DFT results

Within PW91, SrZrO3 (P4mm, no. 99) (remark: doubtful: it includes the strain energy of another functional's geometry) is found to have an energy relative to the Pm-3m structure of -5.77 meV/atom. Within PET-OMat-S (machine-learned potential), HgGeO3 (R32, no. 155) (at a pressure of 12 GPa) is found to have a volume of 11 Å³/atom. hcp Ag ((10-10) biaxial strain, ε_∥ = +2.4%, ε_⊥ = 0) was studied in SCC-DFTB (tight binding), where its density of states within about 0.2 eV of the Fermi level equals 0.361 states/eV per atom, its mean Fermi velocity equals 11.14 10⁵ m/s, its energy relative to the unstrained cell equals 15.28 meV/atom and its mean in-plane stress, positive in tension equals 4.934 GPa. AuCu3-type YSn3 (Pm-3m, no. 221) (uniaxial strain ∥ [111]: -3.6%) was studied in LDA, where its mean Fermi velocity equals 6.858 10⁵ m/s. ilmenite-type ZnGeO3 (R-3, no. 148) was studied in PBEsol, where its shear modulus (Hill average) equals 55.53 GPa, its Young's modulus (Hill average) equals 151.4 GPa, its elastic constant C11 equals 357.1 GPa, its elastic constant C12 equals 161.1 GPa and its elastic constant C13 equals 100.5 GPa. Within PBE, MnCoPt3Pd3 (P-4m2) (-1.2% uniaxial strain along [001]) is found to have a net moment of 1.0 μB/atom. Within PBE, Zn2As2O7 (C2/m, no. 12) (uniaxial strain ∥ [010]: -1%) is found to have a mean electron mass of 0.27 m_e. Within SevenNet-l3i5 (machine-learned potential), Fe4Ni3 (Immm) (-2.4% biaxial strain in the (001) plane) is found to have a volume of 11 Å³/atom. Eu2Y3Co5Ga (Cmcm, no. 63) was studied in PBE+U, where its lattice constant a equals 4.142 Å, its lattice constant b equals 10.75 Å and its lattice constant c equals 20.57 Å. WNbSe4 (P-6m2, no. 187) was studied in rev-vdW-DF2, where its density of states within about 0.2 eV of the Fermi level equals 0.468 states/eV per atom. Within rVV10, BN (P63/mmc, no. 194) (ε_biax = +1.2% in the (0001) plane) is found to have an energy relative to the unstrained cell of 8.377 meV/atom and a mean in-plane stress, positive in tension of 11.84 GPa. Within PBEsol, BaHfAl4 (F-43m, no. 216) (ε_biax = +2% in the (111) plane) is found to have a density of states within about 0.2 eV of the Fermi level of 0.725 states/eV per atom. Cs2SnCdI6 (P4/m, no. 83) was studied in PET-OMat-S (machine-learned potential) (remark: without LO-TO splitting), where its top optical phonon equals 108 cm-1. Within PBE, CuAu-I Ga0.5Al0.5As ((001) biaxial strain, ε_∥ = +2%, ε_⊥ = 0) (remark: doubtful) is found to have a mean electronic relative permittivity of 13.75 and a long-wavelength refractive index (mean over directions) of 3.708. Within PBE+U, MnPbSnO5 (C2/m, no. 12) is found to have a lattice constant a of 13.65 Å, a lattice constant b of 6.895 Å, a lattice constant c of 5.404 Å and a β of the conventional cell of 102.0 °. Within PBE, ThCr2Si2-type BaCo2As2 (FM ordering) is found to have a volume of 20 Å³/atom.